Simulation summary

a wurtz-stannite Cu2MnSiSe4(110) slab (outermost layer MnSe, subsurface CuSe) was studied in r²SCAN, where its Se surface-atom displacement along the outward normal, referenced to the slab center equals 0.07 Å and its Mn surface-atom displacement along the outward normal, referenced to the slab center equals -1.15 Å. a Ba3InRu2O9(10-10) slab in P63/mmc (outermost layer half a plane of Ba2In2, subsurface O) was studied in r²SCAN, where its Ba surface-atom displacement along the outward normal, referenced to the slab center equals -0.25 Å and its In surface-atom displacement along the outward normal, referenced to the slab center equals 0.14 Å. Within r²SCAN, a SmPdP(10-10) slab in P63/mmc (outermost layer half a plane of Sm, subsurface PdP) is found to have a Sm surface-atom displacement along the outward normal, referenced to the slab center of -0.41 Å. a ZnGaAlO4(110) slab in Imma (outermost layer half a plane of Zn, subsurface 2 O) was studied in r²SCAN, where its Zn surface-atom displacement along the outward normal, referenced to the slab center equals -0.58 Å. Within r²SCAN, the (100) surface of iridarsenite (IrAs2) in P21/c (ending in As over Ir) is found to have an As surface-atom displacement along the outward normal, referenced to the slab center of -0.14 Å. a Rh6Zn5Si(011) slab in Immm (outermost layer half a plane of Zn, subsurface Rh, Zn and Rh) was studied in r²SCAN, where its Zn surface-atom displacement along the outward normal, referenced to the slab center equals -0.06 Å. Within r²SCAN, a Ba2Pd(PO4)2(001) slab in C2/m (outermost layer O, subsurface O and Ba) is found to have an O surface-atom displacement along the outward normal, referenced to the slab center of -0.04 Å. Within r2SCAN+rVV10, a Rb2PuO2Cl4(001) slab in C2/m (outermost layer Rb, subsurface O) is found to have a Rb surface-atom displacement along the outward normal, referenced to the slab center of -0.16 Å. Within r2SCAN+U, a Sc2V2O7(010) slab in P-1 (outermost layer O, subsurface O, Sc, V, O and O) is found to have an O surface-atom displacement along the outward normal, referenced to the slab center of -0.11 Å. Within r2SCAN+rVV10, an olivine-type Ca2SnS4(010) slab (outermost layer half a plane of Ca, subsurface S) is found to have a Ca surface-atom displacement along the outward normal, referenced to the slab center of -0.58 Å. The (010) surface of thortveitite-type In2Ge2O7 in C2/m (ending in In over 2 O) was studied in r²SCAN, where its In surface-atom displacement along the outward normal, referenced to the slab center equals -0.28 Å. Within r²SCAN, a Nd2NCl3(100) slab in Pbcn (outermost layer Cl, subsurface Nd) is found to have a Cl surface-atom displacement along the outward normal, referenced to the slab center of 0.00 Å. The (11-20) surface of Ga3O3(PO4) in R3m (outermost layer GaO, subsurface O) was studied in r²SCAN, where its O surface-atom displacement along the outward normal, referenced to the slab center equals 0.13 Å and its Ga surface-atom displacement along the outward normal, referenced to the slab center equals -0.39 Å. The (10-10) surface of LaCuO2 in P63/mmc (ending in CuO2 over 2 La) was studied in r²SCAN, where its Cu surface-atom displacement along the outward normal, referenced to the slab center equals -0.22 Å and its O surface-atom displacement along the outward normal, referenced to the slab center equals -0.22 Å. Within r²SCAN, an AgCu2O2(SO4)2(001) slab in C2/m (outermost layer half a plane of AgO2, subsurface S) is found to have an Ag surface-atom displacement along the outward normal, referenced to the slab center of -0.30 Å. an YPd2In(111) slab in Fm-3m (outermost layer half a plane of In, subsurface Pd) was studied in r²SCAN, where its In surface-atom displacement along the outward normal, referenced to the slab center equals -0.17 Å. Within r2SCAN+rVV10, a Mn3SbTe3(11-20) slab in P63/m (outermost layer half a plane of Sb, subsurface Mn) is found to have a Sb surface-atom displacement along the outward normal, referenced to the slab center of 0.05 Å. a BiGaAl2O6(110) slab in C2/c (outermost layer O, subsurface Bi) was studied in r²SCAN, where its O surface-atom displacement along the outward normal, referenced to the slab center equals -0.07 Å. Within r²SCAN, a half-Heusler ScAuSn(110) slab (outermost layer ScAuSn, subsurface ScAuSn) is found to have a Sc surface-atom displacement along the outward normal, referenced to the slab center of -0.10 Å, an Au surface-atom displacement along the outward normal, referenced to the slab center of -0.10 Å and a Sn surface-atom displacement along the outward normal, referenced to the slab center of 0.24 Å. The (10-10) surface of δ′-NbN in P63/mmc (ending in Nb over 2 N) was studied in r²SCAN, where its Nb surface-atom displacement along the outward normal, referenced to the slab center equals -0.19 Å. Within r²SCAN, a Ru5Si3(041) slab in Pbam (outermost layer Ru2Si, subsurface RuSi) is found to have a Si surface-atom displacement along the outward normal, referenced to the slab center of -0.07 Å. The (110) surface of B20 NiSi in P213 (ending in Si over NiSi) was studied in r²SCAN, where its Si surface-atom displacement along the outward normal, referenced to the slab center equals -0.03 Å. Within r²SCAN, a Zn4InGaO7(0001) slab in P63/mmc (outermost layer half a plane of GaO, subsurface O) is found to have an O surface-atom displacement along the outward normal, referenced to the slab center of 0.60 Å and a Ga surface-atom displacement along the outward normal, referenced to the slab center of -0.13 Å. a C2H8Cl2CuN4(001) slab in C2/c (outermost layer NCl, subsurface Cu) was studied in r2SCAN+rVV10, where its Cl surface-atom displacement along the outward normal, referenced to the slab center equals 0.00 Å and its N surface-atom displacement along the outward normal, referenced to the slab center equals -0.19 Å. The (100) surface of Mn in I-43m (ending in 2 Mn over 2 Mn and 4 Mn) was studied in r²SCAN, where its Mn surface-atom displacement along the outward normal, referenced to the slab center equals 0.19 Å. Within r2SCAN+rVV10, a C14H20CuN4O12Zn(10-2) slab in P-1 (outermost layer half a plane of H4O2, subsurface HO) is found to have a H surface-atom displacement along the outward normal, referenced to the slab center of -0.08 Å and an O surface-atom displacement along the outward normal, referenced to the slab center of -0.06 Å. Within r2SCAN+rVV10, an AgBi2F12(001) slab in P-1 (outermost layer F, subsurface F and BiF) is found to have a F surface-atom displacement along the outward normal, referenced to the slab center of 0.04 Å. Within r2SCAN+rVV10, a C2H3CuN4S(101) slab in P21/c (outermost layer H (out of NH), subsurface H (out of NH), C (out of CHS), HS (out of CHS), N (out of NH), CuCN, N, N (out of NH) and NH) is found to have a H surface-atom displacement along the outward normal, referenced to the slab center of 0.09 Å. Within r²SCAN, the (10-11) surface of ErHg3 in P63/mmc (ending in 2 Hg over ErHg) is found to have a Hg surface-atom displacement along the outward normal, referenced to the slab center of -0.04 Å. Within r²SCAN, a ReFeP(210) slab in Pnma (outermost layer P, subsurface Re) is found to have a P surface-atom displacement along the outward normal, referenced to the slab center of -0.04 Å. Within r²SCAN, the (001) surface of MgTaIr2 in I4/mmm (ending in half a plane of MgTa over 2 Ir) is found to have a Mg surface-atom displacement along the outward normal, referenced to the slab center of -0.06 Å and a Ta surface-atom displacement along the outward normal, referenced to the slab center of -0.48 Å. Within r²SCAN, a Sc4IrZnGa2(0001) slab in R-3m (outermost layer half a plane of Zn, subsurface Sc) is found to have a Zn surface-atom displacement along the outward normal, referenced to the slab center of -0.33 Å.